Calculated properties

(010)-oriented orthorhombic CaO2 surface [#33], 5.4 Å thick film | TM | ionization potential (IP): 3.17 eV
orthorhombic YCuO3 [#57], Zn_Cu defect, 1 in every 8 substituted | DD-r2SCANH | calculated width of the largest electronic gap close to E_F: 1.715 eV | calculated occupied-unoccupied gap: 1.715 eV | total magnetic moment per cell: 1 μ_B | max. atomic spin moment m_s: 0.245 μ_B
(10-11)-oriented trigonal PdTl2F6 surface [#164], 10.4 Å thick film | HISS (remark: doubtful: it includes the strain energy of another functional's geometry) | surface energy: 0.12 J m-2
tetragonal KHBr2 [#140], S_Br defect, 1 in every 16 substituted | r2SCAN meta-GGA | total magnetic moment per cell: 1 μ_B | max. atomic spin moment m_s: 0.169 μ_B
orthorhombic Ga3AlNAs3 [#25], Ga_Al^0 defect, 32-site supercell | r2SCAN meta-GGA | max. displacement of host atoms: 0.092 Å
(11-20)-oriented hexagonal CoNi surface [#187], 3.7 Å thick film | BEEF-vdW | work function: 4.76 eV
trigonal Mg3Nb6O11 [#164], Er_Mg defect (4-fold site), 1 in every 6 substituted | HSE06 hybrid DFT | calculated width of the largest electronic gap close to E_F: 0.827 eV | calculated occupied-unoccupied gap: 0.000 eV
trigonal Hg5ZnTe6 [#156], V_Hg^0 defect (site 5 of 5), 48-site supercell | r2SCAN+D4 (remark: doubtful: the moment doesn't fit the electron count, so bands are partly filled on this k-mesh) | total magnetic moment per cell: 1.269 μ_B | max. atomic spin moment m_s: 0.089 μ_B
orthorhombic ScZnCrO4 [#74], V_Zn^0 defect, 28-site supercell | r2SCAN meta-GGA | total magnetic moment per cell: 0.029 μ_B | max. atomic spin moment m_s: 2.210 μ_B
(11-20)-oriented hexagonal HfNiP surface [#194], 3.7 Å thick film | PET-OMat-S (machine-learned potential) | surface energy: 1.90 J m-2
tetragonal Ru3CuAl4 [#123] | r2SCAN meta-GGA | ΔH_f: -0.67 eV per atom
rhombohedral Mg3Bi2 [#167] | r2SCAN meta-GGA | unit-cell parameter a: 7.513 Å | unit cell dimension c: 17.68 Å | theoretical density: 5.658 g/cm^3 | average distance from each atom to its closest neighbor: 2.906 Å | minimum atomic pair distance r_min: 2.906 Å; vs expt.: Mg3Bi2 (P-3m1): density = 5.945 g/cm³ (298 K)
tetragonal RhCu [#129], V_Cu^0 defect, 32-site supercell | HSE12s | density of electronic states g(E) within roughly 0.4 eV on either side of the Fermi level: 0.561 states/eV per atom
tetragonal SrAg2S2 [#141], V_Ag^0 defect, 30-atom supercell, referenced to the pure elements | r2SCAN meta-GGA | defect formation energy: 1.30 eV
(11-20)-oriented rhombohedral SrCa2Zn2Si2 surface [#166], 6.3 Å thick film | HSE06 hybrid DFT (remark: doubtful: it includes the strain energy of another functional's geometry) | surface energy: 0.90 J m-2
monoclinic RhNiGe4 [#12] | MACE-MPA-0 (machine-learned potential) | average volume per atom: 16.7 Å³ per atom
(010)-oriented orthorhombic PtAl3 surface [#62], 11.5 Å thick film | HSE06 hybrid DFT | work function: 3.82 eV
monoclinic VSbO5 [#15], Sn_Sb defect, 1 in every 4 substituted | EV93 | total magnetic moment per cell: 0.993 μ_B | max. atomic spin moment m_s: 0.248 μ_B
(11-20)-oriented hexagonal KCuTe surface [#194], 11.0 Å thick film | HSE12s | ionization potential (IP): 4.61 eV
(100)-oriented tetragonal Hf2Ni2Au surface [#127], 6.9 Å thick film | DFT (PBEsol) | work function: 3.86 eV
BaLaPd2Ga2, (11-20)-oriented film, thickness ≈ 9 Å, Al substituted for the outermost Ga | PBEsol+DMFT | largest lasting magnetic moment of any d shell in the paramagnetic regime: 0.021 μ_B | largest instantaneous d-shell magnetic moment: 0.706 μ_B
(001)-oriented cubic CoPTe surface [#198], 11.5 Å thick film | r2SCAN+rVV10 | calculated band gap: 0.24 eV
Cs2SrZn2Se4 [C2/m] | HSE06 hybrid DFT | average volume per atom: 31.8 Å³ per atom
Ba2N [R-3m], (11-20) surface, 9.9 Å film | DFT (PBEsol) | surface energy: 0.35 J m-2